Computed values

Q: What does DFT-r2SCAN give for Sc6MnSn2 in P-62m?
A: The Curie temperature is 683 K, the mean field temperature is 880 K, the Curie Weiss temperature is 880 K and the magnon bandwidth is 203 meV.

Task: estimate the DFT-r2SCAN result for CrPa2O7 in R-3m.
Answer: Curie temperature 198 K, mean field temperature 314 K, Curie Weiss temperature 314 K, magnon bandwidth 106 meV, spin wave stiffness 121 meV Å² and exchange stiffness 0.80 pJ/m

Task: estimate the DFT-r2SCAN result for Ag3PdF8 in C222.
Answer: Curie temperature 22 K, mean field temperature 31 K, Curie Weiss temperature 31 K and magnon bandwidth 24 meV

Q: What does DFT-r2SCAN give for Sc6IrGe2 in P-62m?
A: The Curie temperature is 84 K, the mean field temperature is 115 K and the Curie Weiss temperature is 114 K.